DFT results

- Pd2CaGeSi (space group P4/nmm): HISS density of states within about 0.2 eV of the Fermi level 0.348 states/eV per atom
- Ru3MnSc2 (space group P-3m1): DFT-PBEsol density of states within about 0.2 eV of the Fermi level 0.758 states/eV per atom, spin polarisation near the Fermi level 42.47 %, largest spin moment on one atom 2.594 μB